crystal & symmetry & system & theory & remark & result \\
\hline
reaction NbCp(CO)4(g) + 2 SiH4(g) → NbSi2(s) + 5/2 C2H2(g) + 4 CO(g) + 4 H2(g) & - & - & ωB97M-V with measured sublimation enthalpies and rev-vdW-DF2's formation energy of the solid & this method missed its lab check & reaction enthalpy at 298 K 4.68 eV \\
gas-phase dissociative electron capture by Pt(O₂CH)₂ to give O₂CH and the rearranged Pt(O₂CH)⁻ anion & - & - & ωB97M-V//ωB97X-D3(BJ) & not checked against measurements & 0 K thermochemical threshold energy 2.56 eV \\
Nb2Se & C2/m & r2SCAN structure, axes b < c < a & r2SCAN + Boltzmann transport with a constant mean free path & this method missed its lab check & ordinary Hall effect (OHE) coefficient averaged over orientations at 295 K (weak field, negative for electrons) -6.27 ×10⁻¹⁰ m³/C \\
wurtzite AlN co-doped with Ca (16.7% of cation sites) and Si (16.7% of cation sites) & - & no applied stress, one SQS realization with cell contents Al₃₂Ca₈Si₈N₄₈ & r²SCAN & the same calculation in r2SCAN+rVV10 missed its lab check; functionals disagree widely & electromechanical coupling coefficient k_t² 2.4 % \\
monoclinic (P21/c) Hf0.5Zr0.5O2 with Ti on 12.5% of the cation sites & - & stress-free, one quasi-random Hf14Zr14Ti4O64 cell & r2SCAN+rVV10 & not checked against measurements & relative energy with respect to the ferroelectric Pca2_1 phase -44.3 meV per formula unit \\
KHg₂ & Imma, No. 74 & structure optimized with r2SCAN, axes chosen so that c > b > a & r2SCAN + spin-orbit coupling + Boltzmann transport with a constant mean free path & the same calculation in r2SCAN missed its lab check & ordinary Hall coefficient R0 at 295 K in a weak field parallel to a (negative for electron-like carriers) -2.10 ×10⁻¹⁰ m³/C; ordinary Hall coefficient for B ∥ b and ωcτ ≪ 1 at 295 K (RH < 0 for electrons) -3.89 ×10⁻¹⁰ m³/C; low-field ordinary Hall coefficient RH at 295 K for B ∥ c -2.21 ×10⁻¹⁰ m³/C; ordinary Hall effect (OHE) coefficient averaged over orientations at 295 K (weak field, negative for electrons) -2.73 ×10⁻¹⁰ m³/C \\
amorphous HfO₂ surface with OH at an areal density of 6.7 nm⁻² & - & surface Hf atom (bonded to 7 O; 2.5 Å below the adsorbate-free surface's top heavy atom) beside intact adsorbed AlMe3, coverage 0.84 × 10¹⁴ cm⁻² & PBEsol ΔSCF on r2SCAN+rVV10 geometries & its lab check passed, but had no case like this; one small patch, and a learned potential made the glass; its calibration, in a metal, may not carry over; a bond of the surface opens; less sure for a transition metal in a compound & Hf 4f7/2 XPS binding energy referred to the vacuum level of the surface before adsorption and calibrated to a single measured peak 20.75 eV \\
HCOOH on an otherwise clean Co(0001) surface & - & not dissociated, surface concentration 1.19E14 cm-2 & vdW-DF2 & - & length of the shortest adsorbate-to-surface O-Co bond 2.19 Å \\